Calculated properties

| compound | space group | system | theory | remark | result |
|---|---|---|---|---|---|
| monoclinic Ag-In-Sn compound AgInSn3(100) slab | C2/m, #12 | slab thickness = 9.2 Å | PET-MAD-S 1.6 (machine-learned potential) | - | specific surface energy 0.4 J m⁻² |
| rhombohedral Au-Cu-Sn compound Au3CuSn3 | R-3, #148 | - | DFT (PBEsol) | - | average DOS within approximately ±0.4 eV of the Fermi level 0.338 states/eV per atom; frequency of the highest optical mode at Γ in the computed cell 163.1 cm⁻¹ |
| tetragonal potassium sodium vanadium oxide (KNa2VO4) | I-42m, #121 | (100)-oriented surface, slab thickness = 5.7 Å | HSE06 hybrid DFT | - | calculated band gap Eg 4.9 eV |
| orthorhombic Ca-Mg-In compound CaMgIn(001) slab | Pnma, #62 | slab thickness = 17.5 Å | r2SCAN+SOC | - | workfunction 3.1 eV |
| YBr3 (yttrium bromide) | - | V(Y)^{0} in a sheet, bromine-rich, 32 atoms/cell | r2SCAN meta-GGA | - | ΔEf 2.1 eV |
| orthorhombic Mn-Co-Ga compound Mn6Co5Ga | Cmmm, #65 | - | DFT (PBEsol) | without LO-TO splitting | highest-frequency Γ mode without LO–TO splitting 319 cm⁻¹ |
| Mg-Y-Au compound MgY2Au | - | (110)-oriented slab, ~8 Å thick, outermost Au replaced by Pd | r2SCAN meta-GGA | - | workfunction 3.5 eV |
| monoclinic ordered Ga0.5Al1.5BP3 | C2, #5 | V(Al)^{0} (site 1 of 3), 36-atom supercell, elemental reference states | r2SCAN meta-GGA | - | ΔEf 3.8 eV |